Simulation summary

crystal & space group & method & remark & net magnetic moment μ [μB per atom] \\
\hline
MgCd2P2 & P3m1 & r²SCAN+rVV10 & - & 0.00 \\
monoclinic HfW$_{2}$O$_{8}$ (hafnium tungstate) & #12 & HSE06 hybrid DFT & - & 0.00 \\
trigonal MoTe$_{2}$ (molybdenum(IV) telluride) & #164 & vdW-DF3-opt2 & - & 0.00 \\
hexagonal RuWN$_{2}$ & #194 & r²SCAN+rVV10 & the magnetic order is undecided & 0.24 \\